amorphous InGaZnO4 of low density (4.75 g/cm³), O atom (bonded to 1 In, 1 Ga and 1 Zn at 1.82 to 2.04 Å), defect-free, quenched sample 2
functional: r2SCAN with semicore states
remark: such values missed their lab check; a learned potential made the glass
¹⁷O C_Q: 5.55 MHz